Simulation summary

We ran GGA-PBEsol on the band of the antisymmetric C-H stretch of CH3 bonded to N (the 3rd highest in wavenumber of 3 such; one mode per cell) at the reacting site after the step N-H* + Hf(NMe2)4 → N-Hf(NMe2)3* + HNMe2 on β-Si3N4(10-10) with 4.5 NH2 and 4.5 NH per nm² (1.3 nm² cell) (remark: the product may have lower forms) and found that its mean internuclear distance r of the bonds taking part in the stretch is 1.118 Å. We ran rev-vdW-DF2 on the band of the symmetric Si-C stretch of CH3 bonded to Mo and Si (one mode per cell) at the reacting site after the step SiHMe3 → SiMe3* + H* on bare molybdenum (110) substrate (1.1 nm² cell) (remark: the product may have lower forms) and found that its mean internuclear distance r of the bonds taking part in the stretch is 1.928 Å. We ran r²SCAN+rVV10 on the band of the symmetric Ru-C stretch of CH2 bonded to C and three Ru (mixed with the skeletal bend at Ru bonded to C and 9 Ru; one mode per cell) at the reacting site before the step Et* → CH2=CH2* + H* (earlier: Et is adsorbed alone) on bare Ru(0001) (1.0 nm² cell) and found that its mean internuclear distance r of the bonds taking part in the stretch is 2.205 Å, its longitudinal Cartesian force constant between the bonded atoms is 3.3 eV/Å² and its contribution of the assigned motion to the band is 60 %. When the band of the O-H stretch of weakly hydrogen-bonded OH bonded to Si (the higher in wavenumber of 2 such; one mode per cell) at the reacting site after the step O-SiMe3* + MoO2Cl2 → O-MoO2Cl* + SiMe3Cl (earlier: SiMe3(NMe2) binds at O-H and loses NMe2 as HNMe2) on α-cristobalite SiO₂(101) surface with 4.9 single silanol groups per nm² (1.6 nm² cell) is calculated with r²SCAN+rVV10 (remark: the product may have lower forms), the mean internuclear distance r of the bonds taking part in the stretch is 0.963 Å, the longitudinal Cartesian force constant between the bonded atoms is 49.3 eV/Å² and the H-bond contact distance between H and O is 2.46 Å. When the band of the antisymmetric Hf-O stretch of O bonded to two Al and Hf (mixed with the Al-O stretch of O bonded to two Al and Hf; one mode per cell) at the reacting site after the step O-H* + O-Hf(OH)3* → (O)2Hf(OH)2* + H2O (earlier: HfCl4 binds at O-H and loses Cl as HCl, then H2O replaces the grafted group's Cl with OH, releasing HCl (three times)) on α-Al₂O₃(0001) (hydroxylated, bridging OH: 15.3 nm⁻²) (1.4 nm² cell) is calculated with GGA-PBEsol (remark: the product may have lower forms), the mean internuclear distance r of the bonds taking part in the stretch is 1.972 Å. When the band of the symmetric Si-H stretch of SiH2 bonded to two O (one mode per cell) at the reacting site after the step O-SiH2(NEt2)* + H2O → O-SiH2(OH)* + HNEt2 (earlier: SiH2(NEt2)2 binds at O-H and loses NEt2 as HNEt2) on amorphous InGaZnO₄ with 6.9 OH/nm² (1.2 nm² cell) is calculated with r²SCAN+rVV10 (remark: one small patch, and a learned potential made the glass; the product may have lower forms), the mean internuclear distance r of the bonds taking part in the stretch is 1.493 Å and the longitudinal Cartesian force constant between the bonded atoms is 15.0 eV/Å². We ran GGA-PBEsol on the band of the antisymmetric N-H stretch of hydrogen-bonded NH2 bonded to Ga (one mode per cell) at the reacting site after the step N-H* + SiMe3(NMe2) → N-SiMe3* + HNMe2 on GaN(10-10), with one NH2 on each top Ga and one H on each top N (1.0 nm² cell) (remark: another conformer than in r2SCAN+rVV10; the product may have lower forms) and found that its mean internuclear distance r of the bonds taking part in the stretch is 1.026 Å. We ran rev-vdW-DF2 on the band of the symmetric Si-C stretch of CH3 bonded to Si (one mode per cell) at the reacting site after the step S-H* + SiMe3(NMe2) → S-SiMe3* + HNMe2 on (SH + H)/Ge(100)-(2×1) with one pair on every dimer and all pairs oriented alike along the row (1.3 nm² cell) (remark: the product may have lower forms) and found that its mean internuclear distance r of the bonds taking part in the stretch is 1.877 Å. When the band of the antisymmetric Hf-O stretch of O bonded to three Hf (mixed with the symmetric Hf-O stretch of OH bonded to two Hf; the 3rd highest in wavenumber of 3 such; one mode per cell) at the reacting site after the step O-H* + HfCl4 → O-HfCl3* + HCl on hydroxylated monoclinic HfO2(001), with 7.6 bridging OH per nm² (1.1 nm² cell) is calculated with GGA-PBEsol (remark: the product may have lower forms), the mean internuclear distance r of the bonds taking part in the stretch is 2.090 Å. We ran rev-vdW-DF2 on the band of the symmetric N-H stretch of weakly hydrogen-bonded NH2 bonded to Al (2 modes per cell) at the reacting site before the step N-H* + N-Hf(NH2)3* → (N)2Hf(NH2)2* + NH3 (earlier: HfCl4 binds at N-H and loses Cl as HCl, then NH3 replaces the grafted group's Cl with NH2, releasing HCl (three times)) on (10-10) face of AlN whose topmost Al atoms each carry one NH₂ and whose topmost N atoms each carry one H (0.9 nm² cell) and found that its mean internuclear distance r of the bonds taking part in the stretch is 1.023 Å. We ran r²SCAN+rVV10 on the band of the Si-H stretch of SiH bonded to Ge and two Si (one mode per cell) at the reacting site before the step H* + H* → H2(g) (at the two atoms of one dimer (Si-H and Si-H)) on otherwise clean Si0.75Ge0.25(001)-2×1 (2.4 nm² cell) and found that its mean internuclear distance r of the bonds taking part in the stretch is 1.492 Å and its longitudinal Cartesian force constant between the bonded atoms is 16.2 eV/Å². We ran GGA-PBEsol on the band of the symmetric Si-C stretch of CH3 bonded to Si (one mode per cell) at the reacting site after the step SiMe3(NMe2) → SiMe3* + NMe2* on bare copper (110) substrate (1.1 nm² cell) (remark: the product may have lower forms) and found that its mean internuclear distance r of the bonds taking part in the stretch is 1.891 Å. When the band of the Si-Cl stretch of Cl bonded to Si (one mode per cell) on Cl-terminated Si(111) (one Cl per surface Si atom) (1.2 nm² cell) is calculated with r²SCAN+rVV10, the mean internuclear distance r of the bonds taking part in the stretch is 2.060 Å and the longitudinal Cartesian force constant between the bonded atoms is 14.7 eV/Å². When the band of the symmetric Si-C stretch of CH3 bonded to Si (one mode per cell) at the reacting site before the step SiMe3* → SiMe2* + Me* (earlier: SiMe3(NMe2) dissociates at its bond to NMe2) on bare aluminum (111) substrate (1.1 nm² cell) is calculated with rev-vdW-DF2, the mean internuclear distance r of the bonds taking part in the stretch is 1.900 Å. When the band of the symmetric Mo-O stretch of O bonded to Mo (one mode per cell) at the reacting site after the step O-H* + MoO2Cl2 → O-MoO2Cl* + HCl on 4H-SiC(0001) slab with one OH adsorbed on every first-layer Si atom (1.0 nm² cell) is calculated with r²SCAN+rVV10 (remark: an idealized termination; the product may have lower forms), the mean internuclear distance r of the bonds taking part in the stretch is 1.686 Å, the longitudinal Cartesian force constant between the bonded atoms is 48.2 eV/Å² and the contribution of the assigned motion to the band is 75 %. When the band of the O-H stretch of hydrogen-bonded OH bonded to Hf and two La (one mode per cell) at the reacting site before the step O-HfCl3* + H2O → O-HfCl2(OH)* + HCl (earlier: HfCl4 binds at O-H and loses Cl as HCl) on hydroxylated hexagonal La2O3(0001), with 10.0 OH per nm² (1.2 nm² cell) is calculated with GGA-PBEsol (remark: one of several forms of this termination), the mean internuclear distance r of the bonds taking part in the stretch is 1.007 Å. We ran r²SCAN+rVV10 on the band of the W-C stretch of CH bonded to two C and W (mixed with the skeletal bend at CH bonded to two C and three W; bend of CH bonded to two C and W; the higher in wavenumber of 2 such; one mode per cell) at the reacting site after the step RuCp2 → Ru(C5H5)* + C5H5* on bare tungsten (110) substrate (1.1 nm² cell) (remark: the product may have lower forms) and found that its mean internuclear distance r of the bonds taking part in the stretch is 2.142 Å, its longitudinal Cartesian force constant between the bonded atoms is 9.1 eV/Å² and its contribution of the assigned motion to the band is 28 %. When the band of the Al-C stretch of CH3 bonded to Al (mixed with the rock of CH3 bonded to Al; one mode per cell) at the reacting site before the step Cl* + AlMe2* → AlMe2Cl (earlier: AlMe2Cl monomer dissociates at its bond to Cl) on bare rhodium (111) substrate (1.0 nm² cell) is calculated with r²SCAN+rVV10, the mean internuclear distance r of the bonds taking part in the stretch is 1.946 Å, the longitudinal Cartesian force constant between the bonded atoms is 11.9 eV/Å² and the contribution of the assigned motion to the band is 47 %.